First-principles data

When LiYS2 (I41/amd) (+1.6% biaxial strain in the (001) plane, other dimensions held) is calculated with HSE06, the calculated E_gap is 3.0 eV.
We ran HSE06 on Li6NI3 (P-3m1) and found that its calculated E_gap is 3.0 eV.
When V3W5 (P4/mmm) is calculated with LDA, the calculated E_gap is 0.0 eV.
We ran HSE06 on AlBN2 (Pm) (under uniaxial strain of +1% in the [100] direction) and found that its calculated E_gap is 2.7 eV.
We ran GW (G0W0@r2SCAN) on NbOCl2Br (C2/m) and found that its calculated E_gap is 4.0 eV.
When LaYV2O8 (I-4) is calculated with HSE06, the calculated E_gap is 4.4 eV.
When GaAl2P3 (Imm2) (under an applied pressure of 2 GPa) is calculated with PBE0, the calculated E_gap is 2.9 eV.
We ran HSE06 on GaAlAs2 (Pmm2) and found that its calculated E_gap is 2.0 eV.
We ran HSE06 on SrCuN (P4_2/mmc) (in the CaCuN lattice) and found that its calculated E_gap is 0.4 eV.
When B1 InN (under uniaxial strain of -0.5% in the [111] direction) is calculated with PBEsol, the calculated E_gap is 0.0 eV. In experiments on unstrained InN (phase not stated), the band gap is 0.7 eV (typical value).
We ran PBEsol0 on lime (CaO) (-1% isotropic strain within the (110) plane) and found that its calculated E_gap is 5.9 eV. As measured, unstrained CaO (Fm-3m) has a band gap of 7.0 eV.
We ran DD-r2SCANH on KTlGe2Br6 (R3) and found that its calculated E_gap is 4.7 eV.
We ran HSE06 on MgRh2NiC (P4/mmm) and found that its calculated E_gap is 0.0 eV.
When RuPdSi (P4/nmm) is calculated with HSE12s (remark: doubtful: it relaxed to a cell whose proportions differ from the given one's by over 8%), the calculated E_gap is 0.0 eV.
When Zr5C2N3 (P-6m2) (in the Nb5C2N3 lattice) is calculated with HISS, the calculated E_gap is 0.0 eV.
When Cu2CdSnS2TeSe (P1) is calculated with r2SCANh, the calculated E_gap is 0.7 eV.